Calculated properties

With LAK on r²SCAN geometries, we obtain for an In atom (neighbours O at 2.10, 2.16, 2.16, 2.16, 2.27 and 2.28 Å; nearest metal Ga at 3.26 Å; 5.2 Å from the defect) at an O vacancy (charge +1; the missing O was bonded to 1 In and 2 Ga; nearest metals Ga at 1.7 Å, In at 2.0 Å, Ga at 2.4 Å, Zn at 2.7 Å and Ga at 3.6 Å) in a-InGaZnO (In:Ga:Zn = 1:2:1) (remark: not checked against measurements; a learned potential made the glass; the isotropic part lacks core polarization; this form is never the stable one in HSE06) an isotropic ¹¹⁵In HFCC of 39.9 MHz, a principal ¹¹⁵In hyperfine coupling constant of least magnitude of 37.2 MHz, a second-strongest principal hyperfine coupling to the indium-115 nucleus of 37.5 MHz and a ¹¹⁵In HFCC (largest-magnitude principal component) of 44.9 MHz. Calculations on BiCl2⁻(g) → BiCl(g) + Cl⁻(g) with ωB97M-V//ωB97X-D3(BJ) (remark: not checked against measurements) yield a reaction energy for dissociation at 0 K of 1.55 eV. With r²SCAN-D4//ωB97X-D3(BJ), we obtain for the gas-phase electron-impact dissociative ionization NHCl + e⁻ → H⁺ + NCl + 2e⁻ (remark: not checked against measurements) a thermochemical reaction threshold ΔE(0 K) of 16.79 eV. Calculations on the reaction O-[C3H9Si]* + Mo(NtBu)2(NMe2)2 → O-Mo(NtBu)2(NMe2)* + [C3H9Si]NMe2 (Mo(NtBu)2(NMe2)2 = bis(tert-butylimido)bis(dimethylamido)molybdenum) at a full inhibitor layer of (dimethylamino)trimethylsilane (bound by SiMe3(NMe2) + H* → SiC3H9* + C2H7N; 2.7 per nm²), less one molecule per cell, on amorphous Al2O3 film surface with an areal OH density of 7.2/nm² (lateral cell area: 1.11 nm²) with ωB97M-V//r²SCAN+rVV10 (remark: not checked against measurements; one patch of a glass that a learned potential made; the slab has a lower form) yield a ΔE_TS (vs. separated reactants) of 0.25 eV, a ΔE_rxn (separated reactants → adsorbed products) of -0.16 eV and a reaction energy from the separated reactants to the separated products of -0.08 eV. With r²SCAN, we obtain for interstitial Zn in amorphous Ti37Al27C36 (relaxed from the largest voids, site-averaged) (remark: this method missed its lab check; a learned potential made the glass; a lower path may be missing; the glass settled further at some sites; some hops end in hardly any well; single hops understate the barrier to diffusion) a lowest single-hop migration barrier of 0.95 eV and an E_sol(TS) of the lowest-barrier hop, ref. bulk Zn of 1.35 eV. With LAK on r²SCAN geometries, we obtain for an O atom (bonded to 2 In and 1 Ga; 2.52 Å from the defect) at an O vacancy (charge 0; the missing O was bonded to 1 In and 2 Zn; nearest metals In at 1.7 Å, Zn at 1.7 Å, Zn at 2.9 Å, Ga at 3.1 Å and Ga at 3.3 Å) in amorphous InGaZnO4 of low density (5.24 g/cm³) (remark: such values missed their lab check; a learned potential made the glass) a ¹⁷O QCC (C_Q) of 4.22 MHz. With r²SCAN+rVV10 with HSE06 band edges, we obtain for Nb_Mo in 3R-molybdenum(IV) sulfide (R3m) (using elemental reference phases for the atomic chemical potentials) (remark: not checked against measurements) a defect formation energy E^f for a mid-gap Fermi level of -1.21 eV and a ground-state defect charge for E_F − E_V = E_g/2 of -1 e. With PBE0-D3(BJ) on r²SCAN+rVV10 geometries, we obtain for the reaction Si-CH3 + HCl → Si-Cl + CH4 of one molecule with one Si-CH3 bond in OSG (SiCOH) with two methyl groups per three Si atoms (modeled as Si27C18O45H54) (one bond chosen as representative, 1.85 Å long, coordination 3 O + 1 C at the attacked Si and 3 H + 1 Si at the leaving C, angles to the bond at that C 108°, 112°, 113°) (remark: barely checked against measurements; the glass is a bond-switching model; probably about 0.2 eV too low, to judge by coupled cluster on molecules) a transition state energy E_TS (referenced to the free gas and pristine glass) of 1.70 eV and an energy barrier relative to the most stable pre-reaction complex at the bond of 2.08 eV. With HSE06, we obtain for Zr_Si in 4H-silicon carbide (energetically preferred configuration in each charge state) (remark: not checked against measurements) a lowest eigenvalue of the elastic dipole tensor in charge state 0 (positive for lattice expansion) of 11.2 eV, a middle principal value of the elastic dipole tensor P_ij at q = 0 (positive = expands the crystal) of 17.4 eV and a largest principal value of the elastic dipole tensor in charge state 0 (positive for lattice expansion) of 17.4 eV. Calculations on gaseous Ta(NMe2)4⁺ (singlet, cation of: tetrakis(dimethylamido)tantalum) with ωB97X-D3(BJ) yield a Hirshfeld charge q(Ta) of 0.78 e and a Hirshfeld fragment charge of each dimethylamide ligand of 0.06 e. With r²SCAN+rVV10, we obtain for the reaction Zn-O + H2O → Zn-OH + H-O of one molecule with one Zn-O bond in glassy Zn2SiO4 (one representative scissile bond (1.9 Å), attacked Zn centre bound to 4 O, leaving-group O bound to 1 Si and 2 Zn at 113° and 119° to the scissile bond) (remark: a learned potential made the glass; other bonds change too; rough, as the saddle's unstable mode wasn't resolved; the attacked bond doesn't fully break; includes a lasting rearrangement of the glass; a higher saddle may lie on the way) a ΔE_ZPE at the TS (vs. free gas + empty glass) of 0.10 eV. With ωB97M(2)//PBE0-D3(BJ), we obtain for the gas-phase reaction Zn(NEtMe)2 → Zn(NHMe)(NEtMe) + C2H4 (remark: not checked against measurements) a ΔH‡_298K for a single step of 267.9 kJ mol⁻¹. Calculations on H at the coherent interface of Ir(111) with Ru(0001) (one solute atom per 0.77 nm², matched at 1:1 surface cells, rotated by 0°, Ru strained by 0.5% and 0.5%) with r²SCAN (remark: not checked against measurements; an idealized interface, with no sites tried inside the Ru; the conductor would break within itself first) yield a free-surface segregation energy from an interstitial site in bulk Ir (negative if bound) (solute on the Ru fracture surface) of -1.74 eV. With rev-vdW-DF2//r²SCAN+rVV10, we obtain for the reaction C4H9S* + H2 → BuSH + H* at a full inhibitor layer of butanethiol (bound by BuSH + OH* → C4H9S* + H2O; 3.0 per nm²) on hydroxylated monoclinic ZrO2(-111), with 4.5 bridging OH per nm² (1.33 nm² cell) (remark: r2SCAN+rVV10 missed its lab check on layers' densities and losses; the reference surface relaxed to a lower form; the surface rearranged as it relaxed) a ΔE_rxn (separated reactants → adsorbed products) of 0.76 eV, a reaction energy from the separated reactants to the separated products of 1.86 eV and a desorption energy of the gaseous by-product of 1.10 eV. Calculations on C2H4 on CH-precovered Ir(111) (7.8 CH/nm²) (simulation cell of 1.03 nm² in the surface plane) with rev-vdW-DF2 yield a d(C_ads–Ir_surf), shortest of 2.14 Å, an intra-adsorbate C–H bond length of 1.10 Å and a length of the C–C bond in the adsorbed state of 1.50 Å. With r²SCAN ΔSCF on r²SCAN+rVV10 geometries, we obtain for a C atom (in C4H12N, which has no bond to the surface; bonded to 2 H, N and C) of reacted BuNH2 (turned into C4H12N (with H from the slab, with no bond to the surface)) on hydroxylated anatase TiO2(001), with 4.7 terminal OH per nm² (coverage 0.78 per nm²) (remark: not checked against measurements; the real surface's full reconstruction is left out; other products may be lower) a core-level C 1s binding-energy shift (relative to C bonded to 2 H, N and C in gaseous BuNH2) of 0.94 eV, an initial-state part of the C 1s shift (relative to C bonded to 2 H, N and C in gaseous BuNH2) of 2.06 eV and a final-state (screening) part of the C 1s shift (relative to C bonded to 2 H, N and C in gaseous BuNH2) of -1.12 eV. With r²SCAN-D4/SMD//B3LYP-D4, we obtain for aqueous-phase B–O bond scission by H2O, assisted by H3PO4, in the B(OH)2–OSi(OH)3 cluster model of borosilicate glass (microsolvated by 3 extra waters, 1 mol/L etchant, associative route) (remark: this method missed its lab check; in ωB97M-V/SMD it lies below a neighboring minimum, so is no barrier from that side) a G_rel of the 2nd TS (2 H transfers, T = 25 °C, zero at isolated reactants) of 38.5 kJ mol⁻¹ and a free energy of the third transition state (B-O bond breaking) with respect to the isolated reactants at 25 °C of 47.1 kJ mol⁻¹. With PBEsol, we obtain for S substituting for Sc at the metastable form of the coincidence interface of Al3Sc(111) with N-terminated wurtzite AlN(000-1) (interfacial solute density of one atom per 1.16 nm², 4:13 surface cells in coincidence at 13.9°, AlN side strained by 3.2% and 3.2%) (remark: the same calculation in r2SCAN missed its lab check; an idealized interface, with no sites tried inside the AlN; the clean interface may be only metastable; the conductor would break within itself first; the fracture surfaces are metastable) a Δ(2γ_int) per solute atom in the Rice-Wang model, solute on the Al3Sc fracture surface (negative = embrittling) of -0.96 eV. Calculations on As on Si's site next to a vacancy of Si in alpha-quartz SiO2 (P3221) (charge 0, spin 1/2, about C1 symmetry, nucleus: O with 1 O at 1.33 Å, part of the defect and with the most spin) with HSE06 yield an isotropic ¹⁷O HFCC of -45.1 MHz, a ¹⁷O dipolar hyperfine coupling T (A∥ = a_iso + 2T) of -122 MHz, an oxygen-17 quadrupole coupling constant (QCC) of 20.2 MHz, a η_Q of 0.52, an integrated spin magnetization in the atom's Voronoi volume of 0.726 electrons and a local s-channel spin population (PAW-sphere projection) of 0.011 electrons. Calculations on solid Ti(C5H5)2(CH3Se)2 (CH3Se has SMILES C[Se-]) (molecular lattice, space group P41212, primitive-cell Z = 4) with rev-vdW-DF2 yield a mean Ti-Se bond length of 2.539 Å, a mean Ti-C bond length of 2.385 Å, a minimum intermolecular Se–H distance of 2.82 Å, a minimum intermolecular C–H distance of 2.78 Å and a nearest C–C distance between neighbouring molecules of 3.47 Å. With r²SCAN, we obtain for Ga2O3 (C2/m) (β-gallia-type structure, axes b < c < a, β = 104°, in uniaxial strain normal to (001), lateral lattice held) (remark: past the first instability in r2SCAN) an in-plane normal stress component parallel to [010] at the stress maximum (positive if tensile) of 4.30 GPa, a normal stress along the in-plane direction transverse to [010] at the highest stress (tensile positive, compressive negative) of 11.5 GPa, a smallest gallium–oxygen separation at maximum stress between atoms that were neighbours at zero strain of 1.86 Å and a maximum Ga–O bond length at peak stress (bonds as defined in the unstrained crystal) of 2.28 Å. Calculations on an isolated neutral Zr–Zr atom pair (lowest state found, referenced to the free atoms) with scalar-relativistic LDA (remark: not checked against measurements) yield an E_int at R = 0.8 Å of 486.1 eV, an E_int at R = 0.9 Å of 304.8 eV, an E_int at R = 1 Å of 191.7 eV, an E_int at R = 1.1 Å of 119.8 eV, an E_int at R = 1.2 Å of 74.89 eV and an E_int at R = 1.3 Å of 45.60 eV. With B3LYP-D4/C-PCM, we obtain for the first transition state in the aqueous cleavage of the Si-F bond of Si(OH)2F-F by acid hydrolysis with H3O⁺ (3 further explicit waters, etchant at 1 mol/L, associative path; at this point: Si-O forms) a Si-F bond distance (bond to the leaving group) of 1.608 Å, a magnitude of the imaginary frequency ν‡ of 82 cm-1, an internuclear distance of the nascent Si–O bond of 2.619 Å and an angle of the bond being formed to the leaving-group bond of 176 degrees. Calculations on the first intermediate in the aqueous cleavage of the Si-Ge bond of Si(GeH3)2(OH)-GeH3 (a cluster model of SiGe) by water (3 further explicit waters, in pure water, associative path; at this point: adduct) with B3LYP-D4/C-PCM yield a Si-Ge bond distance (bond to the leaving group) of 2.611 Å. Calculations on a parallel bilayer of GaSe-type AlTe on InSe midway between AbbA BccB and AbbA CaaC stacking (sites lettered from the bottom, anions in capitals, strained to a common lattice) with r²SCAN+rVV10 (remark: not checked against measurements) yield a total energy relative to the AbbA BccB-stacked bilayer of 18.35 meV per unit cell, a vdW gap d_vdW (atomic plane to atomic plane) of 3.490 Å and a dipole potential step (upper vacuum relative to lower vacuum) of 99.3 mV. With r²SCAN, we obtain for Va_Si in nickel monosilicide (Pnma) (remark: not checked against measurements) a saddle-point volume minus initial-state volume for a jump along b of 0.4 Å³, a harmonic transition state theory (hTST) attempt frequency for jumps along b of 20 THz and a magnitude of the imaginary frequency at the saddle point along b of 4.1 THz. With CCSD(T)//ωB97X-D3(BJ), we obtain for the gas-phase ion-pair formation e⁻ + SbH2(SiMe3) → SbH2⁻ + SiMe3⁺ + e⁻ (remark: not checked against measurements) a thermochemical reaction threshold ΔE(0 K) of 7.50 eV. Calculations on gaseous ZnHEt with PBE0-D3(BJ) yield a d(Zn-H), centre to ligand of 1.529 Å, a d(Zn-C), centre to ligand of 1.939 Å, an IAO atomic charge at the Zn center of 1.08 e and a central-atom Zn charge from Bader charge analysis of 0.76 e. With PBEsol on HSE06 geometries, we obtain for the model's 4 Ga atoms bonded to three O and one N in the amorphous SiO2 in a stack of SiO2 on the polar faces of Al0.25Ga0.75N (remark: atoms' shifts narrowly missed their lab check; one small model of the interface; includes this model's interface dipole) an average initial-state binding-energy shift ΔE_B of the Ga 2p level from its mean in the interior of the Al0.25Ga0.75N of -0.63 eV, a min. initial-state Ga 2p CLS (vs. Al0.25Ga0.75N interior average) of -0.85 eV and a maximum Ga 2p BE shift in the initial-state approximation, referenced to the mean BE inside the Al0.25Ga0.75N of -0.29 eV. Calculations on a full inhibitor layer of trimethoxy(propyl)silane (bound by Si(nPr)(OMe)3 + H* → SiC5H13O2* + CH4O) on β-Si3N4(0001) with 6.0 OH and 6.0 NH per nm² (1.50 nm² cell, 2.0 molecules per nm²) with rev-vdW-DF2//r²SCAN+rVV10 (remark: r2SCAN+rVV10 missed its lab check on layers' densities and losses; the slab has a lower form; this layer may not form) yield a reaction energy per molecule, averaged over the layer of -0.70 eV and a ΔE for re-adding the most weakly bound molecule to the layer of -0.90 eV. With r²SCAN+rVV10, we obtain for Cl2 on fluorinated monoclinic HfO2(001) with F_br at 7.6 nm⁻² (intact molecule, surface coverage 0.95 nm^-2) (remark: one of several forms of this termination; the surface is metastable, as it has a lower form) a slab deformation energy of 0.05 eV, an adsorbate contribution to the deformation energy of 0.01 eV, an E_int between the deformed adsorbate and surface of -0.69 eV, a nonlocal vdW term of the adsorption energy of -0.22 eV, a ΔE_ZPE on adsorption of 0.03 eV and a highest normal-mode wavenumber of the adsorbate in the harmonic approximation of 483 cm-1. Calculations on P42/nmc-phase ZrO2 whose cation sites are 3.12% Ca and whose O sites are 1.56% vacant, the vacancies compensating the dopant (epitaxially strained to the (001) plane of the polar phase at -2% biaxial strain, in its own lowest-energy orientation, single Zr31CaO63 SQS) with LDA (remark: not checked against measurements) yield a smallest of the three pseudocubic lattice parameters of 4.920 Å, an intermediate-length cell edge in the pseudocubic setting of 5.071 Å and a maximum pseudocubic lattice parameter of 5.110 Å.